tetragonal AgIn3P2Te2 in P-4m2
functional: GGA-PBEsol
c44: 24.93 GPa
Voigt-Reuss-Hill Poisson ratio ν_VRH: 0.337
longitudinal wave velocity of the polycrystalline aggregate: 3.829 km/s
aggregate shear-wave velocity VS: 1.897 km/s
Debye temperature from elastic constants: 206.3 K

In3Ga3As4Sb2 in P3m1
functional: GGA-PBEsol
c44: 24.84 GPa
Voigt-Reuss-Hill Poisson ratio ν_VRH: 0.277
empirical Vickers hardness estimate: 4.318 GPa
longitudinal wave velocity of the polycrystalline aggregate: 4.094 km/s
aggregate shear-wave velocity VS: 2.273 km/s
Debye temperature from elastic constants: 250.0 K

tetragonal CdRu2Al3 in P4/mmm
functional: PET-OMAD-S (machine-learned potential)
c44: 83.68 GPa
Voigt-Reuss-Hill Poisson ratio ν_VRH: 0.275
longitudinal wave velocity of the polycrystalline aggregate: 5.715 km/s
aggregate shear-wave velocity VS: 3.186 km/s
Debye temperature from elastic constants: 431.6 K

rhombohedral RbK2Ag3Sb2 in R-3m
functional: PET-MAD-S 1.6 (machine-learned potential)
c44: 12.76 GPa
max. Γ phonon freq. (computed cell): 198.2 1/cm
K3Ag3Sb2–Rb3Ag3Sb2 mixing energy (R-3m endmembers as reference): -12.48 meV per atom
Voigt-Reuss-Hill Poisson ratio ν_VRH: 0.282
longitudinal wave velocity of the polycrystalline aggregate: 2.651 km/s
aggregate shear-wave velocity VS: 1.461 km/s